First-principles data

Formula & Symmetry & Case & Theory & Substitution energy [eV] \\
\hline
Sr2Pt3Sn & R-3m & La substituting for Sr, 1 in 8 & HSE06 hybrid DFT & -0.60 \\